1. orthorhombic PbSi2Ge2O9 (Ama2): r2SCAN meta-GGA (remark: doubtful: the cell and its end members may not have kept one structure) energy of mixing from PbSi4O9 and PbGe4O9 in the P-6c2 structure 27.63 meV/atom